formula  symmetry  case  functional  remark  result
orthorhombic Tl2Ga2Se3S  Fmm2  -  PET-MAD-S 1.6 (machine-learned potential)  -  average volume per atom 26.0 Å3/atom
tetragonal Pd5Ag2Se  I4mm  -  hybrid DFT (HSE06)  without LO-TO splitting  top zone-centre optical mode 241 1/cm
tetragonal ScNbMn2  P4/mmm  -  DFT (r2SCAN)  -  magnetic moment 0.96 Bohr magnetons per atom
orthorhombic Cd3MgS3Te  Amm2  -  DFT (r2SCAN)  -  power reflection coefficient at 589 nm 26.69 %; optical constant n at 589 nm 3.122; imaginary part of the refractive index at 589 nm 0.209; optical constant n at 193 nm 1.788; imaginary part of the refractive index at 193 nm 2.026
monoclinic SrSnSb2O8  C2/m  -  DFT (r2SCAN)  -  average volume per atom 15.2 Å3/atom
rhombohedral BaNiF6 (barium hexafluoronickelate(IV))  R-3m  +1.5% (0001) biaxial strain  DFT (PBEsol)  doubtful  orientationally averaged effective hole mass (harmonic average) 5.366 mₑ
V4FeSe4  I4/m  on the lattice of V4FeS4  DFT (r2SCAN)  -  electronic DOS in a window of about ±0.2 eV centered on the Fermi energy 0.618 states/eV per atom; spin polarization near the Fermi level 7.21 %; max. atomic spin moment ms 2.386 μB
orthorhombic Pt2FePd  Imm2  lattice parameters set to Pt2FeCo values  HSEsol  -  electronic DOS in a window of about ±0.2 eV centered on the Fermi energy 0.360 states/eV per atom; spin polarization near the Fermi level -29.66 %; max. atomic spin moment ms 3.615 μB
orthorhombic MgHg3Se3Te  Amm2  -  hybrid DFT (HSE06)  -  computed minimum direct band gap 0.408 eV
rhombohedral ordered AlAs0.875Sb0.125  R3  -  hybrid DFT (HSE06)  -  computed band gap Eg 0.72 eV
tetragonal ZrNb2N  P4/nmm  -  DFT (PBEsol)  -  B0 205 GPa
tetragonal Co2RuNi2Al5  P4mm  under uniaxial strain of -4.5% in the [001] direction, other dimensions fixed  DFT (r2SCAN)  -  electronic DOS in a window of about ±0.2 eV centered on the Fermi energy 0.316 states/eV per atom; spin polarization near the Fermi level 13.70 %; max. atomic spin moment ms 0.618 μB